Calculated properties

According to r²SCAN+rVV10, UBr₂Cl₂ [#12] has an isochoric specific heat at 298 K of 0.255 J/(g K).